First-principles data

PET-MAD-S 1.6 (machine-learned potential) gives a neutral Se-on-Hg antisite (site 1 of 2) in CdHgZnSe3 [P3m1] (36-atom cell, from the pure elements) a defect formation energy of 1.71 eV.
rev-vdW-DF2 gives a neutral vacancy on the W sublattice (site 1 of 3) in S4 Se4 V1 W3 [Cm, #8] (24-atom cell, from the pure elements) (remark: doubtful: it includes the strain energy of another functional's geometry) a defect formation energy of 4.91 eV.
GW (G0W0@HSE06) predicts that strontium tantalum oxide (Sr₃Ta₂O₈) [R-3m, #166] has a median energy of the optical transitions of 11.09 eV.
r2SCAN predicts that MoNbAs3 [C2/m] has a volume of 18.5 Å³/atom.
r2SCAN gives a neutral interstitial H atom in intermetallic BaCa₄Zn [P4/mmm, #123] (24-atom cell) a largest shift of a host atom of 0.087 Å.
SevenNet-l3i5 (machine-learned potential) predicts that Mg4 S1 Te4 Zn1 [P1, #1] has a bulk modulus of 36 GPa.
r2SCAN+rVV10 predicts that Al4 Se1 Si4 Te3 [Pm, #6] has a mean distance from Te to its 3 nearest neighbours of 2.640 Å and a mean distance from Se to its 3 nearest neighbours of 2.473 Å.
PBEsol gives the (110) face of cesium chromium fluoride (Cs₂CrF₆) [Fm-3m, #225] (6.3 Å film) a surface energy of 0.14 J/m2.
PBEsol gives titanium vanadium silicide (Ti₂V₃Si₄) [P2₁/c, #14] a bulk modulus of 182 GPa.
r2SCAN predicts that the (010) face of Ba4 I5 Sb1 [C2/m, #12] (10.1 Å film) has an ionization energy of 3.77 eV.
PET-MAD-S 1.6 (machine-learned potential) gives B2 Ba2 N6 Pb1 Sr3 [I4mm, #107] a volume of 18.8 Å³/atom.
r2SCAN+D3(BJ)-ATM predicts that beta-diboron trioxide [Cmc2₁, #36] has a calculated widest gap near the Fermi level of 9.356 eV and a calculated gap between filled and empty levels of 9.356 eV. When B2O3 (amorphous) is measured, the optical gap is 7.2 eV (UV absorption edge).
r2SCAN+D3(BJ) gives S substituting for Te (next to 1 Ti and 2 Zr) in ZrTiTe4 [P2/m] (1 in 16) a lattice constant a of 6.627 Å, a lattice constant b of 3.864 Å, a lattice constant c of 6.702 Å, a mean distance from the doped site to its 3 nearest neighbours of 2.504 Å and a change in volume per atom of -0.995 %.
r2SCAN predicts that the (110) surface of BaVS3 [Cmc21] (11.5 Å film) (remark: doubtful: this method may have relaxed the cell to another structure than the given one) has a largest spin moment on one atom of 0.980 μB.
PBEsol predicts that Cu at the Zn position in intermetallic AgZn₂Ga [P4/mmm, #123] (1 in 16) (remark: doubtful: the k-mesh, or the interpolation on it, may be too coarse) has a density of states within about 0.4 eV of the Fermi level of 0.251 states/eV per atom.
MS-PBEl predicts that the (010) face of intermetallic SrAu₂Sn₂ [P2₁/m, #11] (9.2 Å film) has a density of states within about 0.2 eV of the Fermi level of 0.489 states/eV per atom.